DFT results

formula & space group & case & functional & remark & result & expt. \\
\hline
Mn3Pt2 & P4/mmm & +1% uniaxial strain along [100] & PBEsol+DMFT & not the ground state & largest long-lived d-shell local moment in the paramagnetic state 3.876 Bohr magnetons; maximum equal-time d-shell moment 3.989 Bohr magnetons & - \\
PtAu₂Cu₉ & P-3m1 & - & r²SCAN & - & mean density of states in a window of roughly ±0.4 eV centred on EF 0.258 states/eV per atom & - \\
CdZnSeTe & I2₁2₁2₁ & under 8 GPa & PET-OMAD-S (machine-learned potential) & without LO-TO splitting & maximum zone-center phonon frequency (no LO-TO splitting) 260 cm-1 & - \\
TaNb₂Ag₆In₃ & Cmmm & - & PET-OMAD-S (machine-learned potential) & doubtful: the cell isn't fully relaxed & Hill-averaged shear modulus GH 29.02 GPa; polycrystalline Young's modulus (Hill) 80.31 GPa; Poisson's ratio (Hill) 0.384; aggregate compressional wave velocity VP 3.837 km s⁻¹; transverse sound velocity vt of the polycrystalline aggregate 1.667 km s⁻¹; Debye temperature ΘD from the average sound velocity 213.9 K & - \\
WO₂ & R3m & - & r²SCAN+D3(BJ) & - & unit-cell parameter a 2.811 Å; c-axis lattice parameter 14.97 Å; density ρ 10.49 g/cm3; average nearest-neighbour interatomic distance 2.033 Å; mean interatomic distance between tungsten and its 6 nearest neighbouring atoms 2.033 Å & WO2 (monoclinic, P21/c): density = 10.8 g/cm³ (298 K) \\
InGa₃P₂As₂ & P3m1 & under 1 GPa & PET-OMAD-S (machine-learned potential) & - & V/N 22.4 A^3/atom & - \\
SrLaAuIn & F-43m & - & r²SCAN & - & unit-cell parameter a 7.794 Å; density ρ 7.553 g/cm3; average nearest-neighbour interatomic distance 3.375 Å & - \\
La2PdCu & Amm2 & - & DFT-LDA & - & calculated electronic band gap 0.00 eV & - \\